Computed values

transition-state theory on r2SCAN+rVV10 run on bare copper(111), reaction [C6H5N]H* + Al(iBu)3 → [C6H5N]Al(iBu)2* + isobutane (Al(iBu)3 = triisobutylaluminium) at a full inhibitor layer of aniline (bound by aniline → C6H6N* + ½ H2; 5.4 per nm²), cell footprint 1.48 nm², gas pressure set to 10 Pa (remark: not checked against measurements; a lower path may exist; from a constrained structure, not a true saddle; with estimated vibrations) finished: log10 of the pre-exponential factor for the reaction from the adsorbed state in s⁻¹ at 250 °C = 13.3, log10(k/s⁻¹) from the adsorbed state at 250 °C = -43.1
transition-state theory on r2SCAN+rVV10 run on bare TiN(100), reaction [C6H5N]H* + Si2Cl6 → [C6H5N]Si(SiCl3)Cl2* + HCl at a full inhibitor layer of aniline (bound by aniline → C6H6N* + ½ H2; 4.5 per nm²), less one molecule per cell,, 1.78 nm² cell, gas at 10 Pa (remark: not checked against measurements; from a constrained structure, not a true saddle; with estimated vibrations) finished: log10 of the pre-exponential factor for the reaction from the adsorbed state in s⁻¹ at 400 °C = 11.8, log10(k/s⁻¹) from the adsorbed state at 400 °C = 1.4
transition-state theory on r2SCAN+rVV10 run on bare tungsten(110), reaction Hf(NMe2)4 → Hf(NMe2)3* + NMe2* (Hf(NMe2)4 = tetrakis(dimethylamido)hafnium) at a full inhibitor layer of butyltrihydroxysilane (bound by Si(nBu)(OH)3 → SiC4H11O3* + ½ H2; 5.4 per nm²), less one molecule per cell,, cell footprint 1.48 nm², gas pressure set to 10 Pa (remark: not checked against measurements; from a constrained structure, not a true saddle; the inhibitors move aside, over an unknown barrier; the reference layer relaxed to a lower form; with estimated vibrations) finished: log10 of the pre-exponential factor for the reaction from the adsorbed state in s⁻¹ at 250 °C = 8.2, log10(k/s⁻¹) from the adsorbed state at 250 °C = -40.8
transition-state theory on r2SCAN+rVV10 run on amorphous HfO2 with 6.7 OH per nm², reaction [C5HF6O2]* + HfCl4 → Cl* + [C5HF6O2]HfCl3* at a full inhibitor layer of hexafluoroacetylacetone (enol) (bound by Hhfac + OH* → C5HO2F6* + H2O; 2.5 per nm²), less one molecule per cell,, 1.19 nm² cell, gas at 10 Pa (remark: not checked against measurements; a lower path may exist; from a constrained structure, not a true saddle; one patch of a glass that a learned potential made; the reference layer relaxed to a lower form; the top may be a constrained point on the way into the layer; the top of the way in, as none of the reaction's own was located; with estimated vibrations) finished: log10 of the pre-exponential factor for the reaction from the adsorbed state in s⁻¹ at 250 °C = 13.1, log10(k/s⁻¹) from the adsorbed state at 250 °C = 3.0
transition-state theory on r2SCAN+rVV10 run on bare ruthenium(0001), reaction [C3H8N]* + HfCl4 → Cl* + [C3H8N]HfCl3* at a full inhibitor layer of trimethylamine (bound by NMe3 → C3H8N* + ½ H2; 3.2 per nm²), cell footprint 1.57 nm², gas pressure set to 10 Pa (remark: not checked against measurements; from a constrained structure, not a true saddle; the top may be a constrained point on the way into the layer; with estimated vibrations) finished: log10 of the pre-exponential factor for the reaction from the adsorbed state in s⁻¹ at 250 °C = 12.4
transition-state theory on r2SCAN+rVV10 run on a-SiO2 in the dried state (surface concentration of free OH: 1.4/nm²) with Si sites that are strained and exposed, reaction HfCl4 → HfCl3* + Cl* at a full inhibitor layer of (dimethylamino)trimethylsilane (bound by SiMe3(NMe2) → SiC3H9* + C2H6N*; 0.7 per nm²), cell footprint 1.45 nm², gas pressure set to 10 Pa (remark: not checked against measurements; one patch of a glass that a learned potential made; the slab has a lower form; with estimated vibrations) finished: log10 of the pre-exponential factor for the reaction from the adsorbed state in s⁻¹ at 250 °C = 13.1, log10(k/s⁻¹) from the adsorbed state at 250 °C = 5.0